Calculated properties

## amorphous In2O3, O atom (bonded to 4 In; 3.68 Å from the defect) at interstitial H (charge +1; as a hydroxyl; nearest metals In at 2.5 Å, In at 2.5 Å, In at 2.6 Å, In at 2.7 Å and In at 2.8 Å)
DFT-r2SCAN results
remark: such values missed their lab check; a learned potential made the glass
¹⁷O quadrupolar coupling constant C_Q: -2.23 MHz
ηQ: 0.73

## amorphous multicomponent oxide with In, Ga and Zn cations in a mole ratio of 3:2:1, O atom (bonded to 4 In; 2.77 Å from the defect) at interstitial H (charge +1; as a hydroxyl; nearest metals Ga at 2.4 Å, In at 2.6 Å, In at 2.9 Å, In at 2.9 Å and In at 3.1 Å)
HSE06 on r²SCAN geometries results
remark: such values missed their lab check; a learned potential made the glass; includes a lasting rearrangement of the glass
¹⁷O quadrupolar coupling constant C_Q: -2.31 MHz

## low-density non-crystalline InGaZnO4 (mass density 5.53 g/cm³), O atom (bonded to 1 Ga and 3 Zn at 1.87 to 2.17 Å), defect-free, quenched sample 8
DFT-r2SCAN results
remark: such values missed their lab check; a learned potential made the glass
¹⁷O quadrupolar coupling constant C_Q: 4.64 MHz
ηQ: 0.23

## amorphous In-Ga-Zn oxide (In:Ga:Zn = 10:1:1), O atom (bonded to 3 In and 1 Zn; 3.73 Å from the defect) at interstitial H (charge +1; as a hydroxyl; nearest metals Zn at 2.2 Å, In at 2.5 Å, In at 2.6 Å, In at 2.7 Å and In at 2.9 Å)
LAK on r²SCAN geometries results
remark: such values missed their lab check; a learned potential made the glass; the sign means little, as η is near 1
¹⁷O quadrupolar coupling constant C_Q: -1.29 MHz